Al3 Ti1 in I4/mmm, Os at the Ti position (OsTi), rich limits from the elemental reference phases or the onset of spontaneous vacancy formation, neglecting secondary compound phases by RPBE on r2SCAN geometries (remark: not checked against measurements) => dissolution energy of Os from bulk Os (Ti-rich) 0.59 eV, dissolution energy of Os from bulk Os (Al-rich) -0.96 eV